[DFT (r2SCAN)] Ni5Al3 intermetallic (Cmmm), Ni on Al's site paired with one Al vacancy, with the a axis shorter than b (remark: not checked against measurements; a lower path may exist; a lower form of the defect may exist): ΔV_m (b axis) = 2.2 Å^3, Vineyard prefactor for migration along b = 38 THz, unstable-mode frequency (magnitude) at the saddle point for diffusion along the b axis = 3.4 THz
[HSE06 ΔSCF on r2SCAN geometries] 2H-WSe2 (P63/mmc), vacancy of W next to a vacancy of W, 2H polytype, at the measured lattice, charge 0, atom: Se with 2 W at 2.47 to 2.54 Å, 2.5 Å from the defect (remark: such values missed their lab check, which had only other elements): Se 3d core-level shift relative to the perfect crystal = -1.08 eV